DFT results

* shandite-type Ni₃In₂Se₂, -2.25% biaxial strain in the (11-20) plane, other dimensions held: r2SCAN meta-GGA density of states N(E) averaged over approximately EF ± 0.2 eV 0.484 states/eV per atom, strain-induced change in total energy 11.01 meV/atom, average in-plane normal stress (+ tensile, − compressive) -4.920 GPa
* Au₂In₂BiSb in P-4m2: DFT (PBEsol) density of states N(E) averaged over approximately EF ± 0.2 eV 0.361 states/eV per atom
* W₂CoIr₃ in R-3m: r2SCAN meta-GGA (remark: not the ground state) density of states N(E) averaged over approximately EF ± 0.2 eV 1.019 states/eV per atom, spin polarisation of the electronic states near the Fermi level -39.54 %, maximum local spin moment 1.673 μB
* MgZr₃N in Pmmm, -3.6% biaxial strain in the (100) plane: r2SCAN+SOC density of states N(E) averaged over approximately EF ± 0.2 eV 0.484 states/eV per atom, strain-induced change in total energy 41.78 meV/atom, average in-plane normal stress (+ tensile, − compressive) -10.34 GPa
* Ni4TeS3 in Pm, +1.5% uniaxial strain along [100], other dimensions held: rVV10 density of states N(E) averaged over approximately EF ± 0.2 eV 0.816 states/eV per atom, strain-induced change in total energy 1.315 meV/atom, σ_uniaxial (tensile > 0) 1.479 GPa
* AlB₂ in P6/mmm, +1% uniaxial strain along [0001], other dimensions held: r2SCAN meta-GGA density of states N(E) averaged over approximately EF ± 0.2 eV 0.118 states/eV per atom, strain-induced change in total energy 1.196 meV/atom, σ_uniaxial (tensile > 0) 3.858 GPa
* alpha-Pt₂Si: MGGAC density of states N(E) averaged over approximately EF ± 0.2 eV 0.238 states/eV per atom, average band velocity magnitude at EF 11.07 10⁵ m/s
* SrNiSiN in P4/nmm: DFT (PBEsol) density of states N(E) averaged over approximately EF ± 0.2 eV 0.347 states/eV per atom, arithmetic mean of the Voigt and Reuss shear moduli 52.29 GPa, Hill-averaged Young's modulus 135.7 GPa, elastic stiffness constant C11 157.4 GPa, elastic stiffness constant C12 84.59 GPa, elastic stiffness constant C13 80.19 GPa
* NbW in Pmm2: HSE06 hybrid DFT density of states N(E) averaged over approximately EF ± 0.2 eV 0.692 states/eV per atom
* Al₅As₂Sb₃ in R-3m, -3% biaxial strain in the (11-20) plane, other dimensions held: HSE06 hybrid DFT density of states N(E) averaged over approximately EF ± 0.2 eV 0.322 states/eV per atom, strain-induced change in total energy 22.16 meV/atom, average in-plane normal stress (+ tensile, − compressive) -6.029 GPa
* ScSnO₂ in R-3m: SOGGA density of states N(E) averaged over approximately EF ± 0.2 eV 0.105 states/eV per atom
* TiCo₂Si in Fm-3m: HSE12 (remark: doubtful) density of states N(E) averaged over approximately EF ± 0.2 eV 0.095 states/eV per atom, spin polarisation of the electronic states near the Fermi level 99.96 %, maximum local spin moment 1.421 μB
* ZrNi₆Al in P4/mmm: DFT-LDA density of states N(E) averaged over approximately EF ± 0.2 eV 0.736 states/eV per atom
* PdCu2Sn2 in P-6m2: SOGGA density of states N(E) averaged over approximately EF ± 0.2 eV 0.268 states/eV per atom
* CaAgYZn in P4mm: LAK (remark: doubtful) density of states N(E) averaged over approximately EF ± 0.2 eV 0.563 states/eV per atom
* Tl2Te in C2/m, on the lattice of In2Te: HLE17 density of states N(E) averaged over approximately EF ± 0.2 eV 0.134 states/eV per atom
* Hf₂CdN in Cmcm: r2SCAN+rVV10 density of states N(E) averaged over approximately EF ± 0.2 eV 0.380 states/eV per atom
* Zr2SSe2Te in Pm, +2.4% uniaxial strain along [001], other dimensions held: BEEF-vdW density of states N(E) averaged over approximately EF ± 0.2 eV 0.097 states/eV per atom, strain-induced change in total energy 4.247 meV/atom, σ_uniaxial (tensile > 0) 2.019 GPa
* CdAg in I4₁/amd: DFT (PBEsol) density of states N(E) averaged over approximately EF ± 0.2 eV 0.270 states/eV per atom, orientationally averaged unscreened plasma frequency 8.792 eV, ħω_p,ab 9.077 eV, unscreened plasma frequency along c 8.194 eV, direction-averaged ρλ 9.237 10⁻¹⁶ Ω m², bulk resistivity × MFP, basal plane 8.837 10⁻¹⁶ Ω m²
* alpha-AuTi₃ in Pm-3m: DFT (PBEsol) density of states N(E) averaged over approximately EF ± 0.2 eV 1.574 states/eV per atom, average band velocity magnitude at EF 1.912 10⁵ m/s
* VAl in Pmma: r2SCAN-L density of states N(E) averaged over approximately EF ± 0.2 eV 0.882 states/eV per atom, average band velocity magnitude at EF 2.371 10⁵ m/s, energy per atom referenced to the Cmmm structure 27.24 meV/atom
* ZrAgAl in P-6m2, +0.75% uniaxial strain along [0001]: SOGGA density of states N(E) averaged over approximately EF ± 0.2 eV 0.691 states/eV per atom, average band velocity magnitude at EF 3.617 10⁵ m/s, strain-induced change in total energy 0.033 meV/atom, σ_uniaxial (tensile > 0) 0.590 GPa
* LuMo5 in P4/mmm, -1% uniaxial strain along [100]: r2SCAN meta-GGA density of states N(E) averaged over approximately EF ± 0.2 eV 0.725 states/eV per atom, strain-induced change in total energy 1.658 meV/atom, σ_uniaxial (tensile > 0) -3.004 GPa
* FeRuB₂ in Imm2: OFR2 density of states N(E) averaged over approximately EF ± 0.2 eV 0.442 states/eV per atom, average band velocity magnitude at EF 3.996 10⁵ m/s